DFT results

| Compound | Case | Theory | Bader charge of O (ground state) [e] | Change in the Bader charge of O (from the perfect crystal) [e] |
|---|---|---|---|---|
| low quartz (silicon(IV) oxide) | vacancy–H defect pair (Va_Si–H_i), charge -3, atom: O with 1 Si at 1.54 Å, 1.7 Å from the defect | r2SCAN | -1.55 | 0.07 |